Computed values

Bi2SnS4 (Pnma), 119Sn Mössbauer spectrum; r2SCAN+rVV10; isomer shift against CaSnO3 or SnO2 (Sn): 3.64 mm/s; quadrupole splitting (Sn): 0.90 mm/s; field gradient Vzz (Sn): -10.8 ×10²¹ V/m²; field gradient's asymmetry (Sn): 0.00
stannite copper magnesium tin sulfide, 119Sn Mössbauer resonance; r²SCAN; isomer shift against CaSnO3 or SnO2 (Sn): 1.58 mm/s; quadrupole splitting (Sn): -0.02 mm/s; field gradient Vzz (Sn): 0.25 ×10²¹ V/m²; field gradient's asymmetry (Sn): 0.00
InSn2Se3 (No. 71), 119Sn Mössbauer resonance; r2SCAN+rVV10; isomer shift against CaSnO3 or SnO2 (Sn): 3.63 mm/s; quadrupole splitting (Sn): 0.03 mm/s; field gradient Vzz (Sn): -0.35 ×10²¹ V/m²; field gradient's asymmetry (Sn): 0.19
Sc4Mg3Sn (No. 166), 119Sn Mössbauer resonance; r²SCAN; isomer shift against CaSnO3 or SnO2 (Sn): 1.73 mm/s; quadrupole splitting (Sn): 0.17 mm/s; field gradient Vzz (Sn): -2.04 ×10²¹ V/m²; field gradient's asymmetry (Sn): 0.28
Ce2SnH2 (No. 139), 119Sn Mössbauer resonance; r²SCAN; isomer shift against CaSnO3 or SnO2 (Sn): 1.88 mm/s; quadrupole splitting (Sn): -0.56 mm/s; field gradient Vzz (Sn): 6.74 ×10²¹ V/m²; field gradient's asymmetry (Sn): 0.00
CaPt2SnSb (P21/m), 119Sn Mössbauer spectrum; r²SCAN; isomer shift against CaSnO3 or SnO2 (Sn): 1.63 mm/s; quadrupole splitting (Sn): 0.72 mm/s; field gradient Vzz (Sn): -8.62 ×10²¹ V/m²; field gradient's asymmetry (Sn): 0.18
SnS2O6F2 (No. 14), 119Sn Mössbauer resonance; r2SCAN+rVV10; isomer shift against CaSnO3 or SnO2 (Sn): 4.19 mm/s; quadrupole splitting (Sn): 0.91 mm/s; field gradient Vzz (Sn): -10.7 ×10²¹ V/m²; field gradient's asymmetry (Sn): 0.34
C16H18Br2Sn (No. 4), 119Sn Mössbauer resonance; r2SCAN+rVV10; isomer shift against CaSnO3 or SnO2 (Sn): 1.58 mm/s; quadrupole splitting (Sn): 3.18 mm/s; field gradient Vzz (Sn): -37.3 ×10²¹ V/m²; field gradient's asymmetry (Sn): 0.42
SnAs3 (No. 166), 119Sn Mössbauer resonance; r²SCAN; isomer shift against CaSnO3 or SnO2 (Sn): 2.64 mm/s; quadrupole splitting (Sn): -0.10 mm/s; field gradient Vzz (Sn): 1.20 ×10²¹ V/m²; field gradient's asymmetry (Sn): 0.00
Cu2SnTe2 (No. 15), 119Sn Mössbauer resonance; r2SCAN+rVV10; isomer shift against CaSnO3 or SnO2 (Sn): 3.44 mm/s; quadrupole splitting (Sn): 0.57 mm/s; field gradient Vzz (Sn): -6.61 ×10²¹ V/m²; field gradient's asymmetry (Sn): 0.44
La4Sn2Si (No. 12), 119Sn Mössbauer resonance; r²SCAN; isomer shift against CaSnO3 or SnO2 (Sn): 1.92 mm/s; quadrupole splitting (Sn): -1.69 mm/s; field gradient Vzz (Sn): 20.2 ×10²¹ V/m²; field gradient's asymmetry (Sn): 0.26
Ti6Sn2N (P-3m1), 119Sn Mössbauer spectrum; r²SCAN; isomer shift against CaSnO3 or SnO2 (Sn): 1.49 mm/s; quadrupole splitting (Sn): -0.06 mm/s; field gradient Vzz (Sn): 0.72 ×10²¹ V/m²; field gradient's asymmetry (Sn): 0.00
In2Ga9Sn (No. 123), 119Sn Mössbauer resonance; r²SCAN; isomer shift against CaSnO3 or SnO2 (Sn): 2.66 mm/s; quadrupole splitting (Sn): 0.07 mm/s; field gradient Vzz (Sn): -0.84 ×10²¹ V/m²; field gradient's asymmetry (Sn): 0.00
V4Mo3Sn (P4/mmm), 119Sn Mössbauer spectrum; r²SCAN; isomer shift against CaSnO3 or SnO2 (Sn): 1.35 mm/s; quadrupole splitting (Sn): -0.15 mm/s; field gradient Vzz (Sn): 1.86 ×10²¹ V/m²; field gradient's asymmetry (Sn): 0.00
TiNbVSn (No. 216), 119Sn Mössbauer resonance; r²SCAN; isomer shift against CaSnO3 or SnO2 (Sn): 1.36 mm/s; quadrupole splitting (Sn): 0.00 mm/s
NaTl2SnBr5 (No. 36), 119Sn Mössbauer resonance; r2SCAN+rVV10; isomer shift against CaSnO3 or SnO2 (Sn): 4.15 mm/s; quadrupole splitting (Sn): 0.50 mm/s; field gradient Vzz (Sn): 5.29 ×10²¹ V/m²; field gradient's asymmetry (Sn): 0.98